formula & space group & case & method & remark & result \\
\hline
GaSb3N4 & P-43m & - & r2SCAN & - & N(E) within ~0.2 eV of E$_F$ 0.406 states/eV per atom \\
As2 Cd1 La1 Li1 & Pmmm, No. 47 & 5 GPa & optB86b-vdW & doubtful & N(E) within ~0.2 eV of E$_F$ 0.316 states/eV per atom \\
Br3 Cl3 Os1 Tl2 & Fmm2, No. 42 & - & PBE & - & N(E) within ~0.2 eV of E$_F$ 0.490 states/eV per atom; spin polarization near E$_F$ -99.19 %; highest spin moment of any atom 1.411 μ_B \\
Hf1 Si2 Ti2 & I4/mmm, No. 139 & with the lattice vectors of HfNi$_2$Si$_2$ & PBEsol & - & N(E) within ~0.2 eV of E$_F$ 0.628 states/eV per atom \\